Simulation summary

We ran r²SCAN+rVV10 on CeTe2I2 in C2/m, monoclinic (remark: the magnetic order is undecided) and found that its magnetic moment is 0.00 μB/atom.

We ran r²SCAN+rVV10 on Rh3Cu2Sb in P-62m, hexagonal and found that its magnetic moment is 0.00 μB/atom.

When CrNi14Ga in P4/mmm, tetragonal is calculated with DFT-r2SCAN, the magnetic moment is 0.33 μB/atom.

We ran r²SCAN+rVV10 on NiSi8As8S7 in P1, triclinic and found that its magnetic moment is 0.00 μB/atom.